{"compound": "Au at the Σ13 (510)[001] symmetric tilt grain boundary in bcc Mo", "system": "Mo substitutional site, 2.2 Å off the boundary plane, 1 solute/0.76 nm²", "method": "r²SCAN", "remark": "this method missed its lab check", "dopant or impurity segregation energy, bulk Mo substitutional site as zero (negative if trapped) [eV]": -0.92}
{"compound": "W dopant at the coincidence-site-lattice interface between Mo(110) and two stacked graphene sheets", "system": "Mo-site substitution (most open site), one solute atom every 1.12 nm², 16:22 lattice match of surface cells, rotated 6.2°, graphene under -0.1% and -2.6% strain", "method": "r2SCAN+rVV10", "remark": "not checked against measurements; an idealized interface, with no sites tried inside the graphene", "dopant or impurity segregation energy, bulk Mo substitutional site as zero (negative if trapped) [eV]": 0.28}
{"compound": "Fe at the coincidence interface of Mo(001) with TiN(001)", "system": "substituting for Mo 1.8 Å from the interface plane, one solute atom per 0.79 nm², matched at 8:9 surface cells, rotated by 45°, TiN strained by -0.7% and -0.7%", "method": "r²SCAN", "remark": "not checked against measurements; an idealized interface, with no sites tried inside the TiN", "dopant or impurity segregation energy, bulk Mo substitutional site as zero (negative if trapped) [eV]": -1.53}
{"compound": "Bi at the coincidence interface of Mo(110) with Al-terminated α-Al2O3(0001)", "system": "substituting on the most open Mo site, one solute atom per 0.77 nm², matched at 11:4 surface cells, rotated by 7.1°, Al2O3 strained by 2.4% and -3.9%", "method": "r²SCAN", "remark": "not checked against measurements; an idealized interface, with no sites tried inside the Al2O3; the cell's two interfaces act on each other across the thin layer", "dopant or impurity segregation energy, bulk Mo substitutional site as zero (negative if trapped) [eV]": -1.96}